{"formula": "In3AsSe6", "sg": "Cm, No. 8", "xc": "HSE06+D3", "magnetization M [μB/atom]": 0.0}
{"formula": "Sc8Co2Ru", "sg": "C2/m, No. 12", "xc": "r²SCAN+rVV10", "magnetization M [μB/atom]": 0.0}
{"formula": "Zr2PtAl3", "sg": "P6_3/mmc, No. 194", "xc": "DFT-r2SCAN", "magnetization M [μB/atom]": 0.0}
{"formula": "Sc6Te5S", "sg": "C2/m", "xc": "DFT-r2SCAN", "magnetization M [μB/atom]": 0.0}
{"formula": "BaPt", "sg": "P63/mmc", "xc": "DFT-PBEsol", "magnetization M [μB/atom]": 0.0}
{"formula": "Ga3AlP4", "sg": "I-42m", "xc": "r²SCANh", "magnetization M [μB/atom]": 0.0}
{"formula": "LuMg2Cr3S8", "sg": "R-3m", "xc": "DFT-r2SCAN", "magnetization M [μB/atom]": 0.0}
{"formula": "Ta18AlGe11", "sg": "C2, No. 5", "xc": "DFT-r2SCAN", "magnetization M [μB/atom]": 0.0}
{"formula": "RuPt15Si8", "sg": "F-43m, No. 216", "xc": "DFT-r2SCAN", "magnetization M [μB/atom]": 0.0}
{"formula": "CaC2S2O6F6", "sg": "R-3", "xc": "r²SCAN+rVV10", "magnetization M [μB/atom]": 0.0}
{"formula": "Ba7Bi(O2)8", "sg": "P1, No. 1", "xc": "PBE0", "magnetization M [μB/atom]": 0.0}
{"formula": "Sn5Se2I6", "sg": "C2/m, No. 12", "xc": "r²SCAN+rVV10", "magnetization M [μB/atom]": 0.0}
{"formula": "Ca7Ce8Re8AuH48", "sg": "R3m, No. 160", "xc": "DFT-r2SCAN", "remark": "the magnetic order is undecided", "magnetization M [μB/atom]": 0.1}
{"formula": "LiBa4Bi3O11", "sg": "Amm2, No. 38", "xc": "DFT-r2SCAN", "magnetization M [μB/atom]": 0.0}
{"formula": "Ba2CaCu2HgO6 (Hg1212)", "xc": "DFT-r2SCAN", "magnetization M [μB/atom]": 0.0}
{"formula": "AcTaO4", "sg": "Cmc2_1, No. 36", "xc": "DFT-r2SCAN", "magnetization M [μB/atom]": 0.0}
{"formula": "KPt2S3", "sg": "R-3m, No. 166", "xc": "r²SCAN+rVV10", "magnetization M [μB/atom]": 0.0}
{"formula": "CuNi8Rh15O32", "sg": "Cm", "xc": "r²SCAN+U", "remark": "the magnetic order is undecided", "magnetization M [μB/atom]": 0.0}
{"formula": "ordered Sr0.9375Ca0.0625SnO3", "sg": "I-42m, No. 121", "xc": "DFT-HSE06", "magnetization M [μB/atom]": 0.0}
{"formula": "La2PtCu3", "sg": "Fmmm, No. 69", "xc": "DFT-r2SCAN", "magnetization M [μB/atom]": 0.0}
{"formula": "Ba3HfTa4O15", "sg": "P4/mbm", "xc": "DFT-r2SCAN", "magnetization M [μB/atom]": 0.0}
{"formula": "Y2TeSe2", "sg": "Immm, No. 71", "xc": "r²SCAN+rVV10", "magnetization M [μB/atom]": 0.0}
{"formula": "DyNi4As2", "sg": "P4_2/mnm, No. 136", "xc": "DFT-r2SCAN", "remark": "4f moments left out", "magnetization M [μB/atom]": 0.0}
{"formula": "LiIr3", "sg": "Imm2, No. 44", "xc": "DFT-r2SCAN", "magnetization M [μB/atom]": 0.0}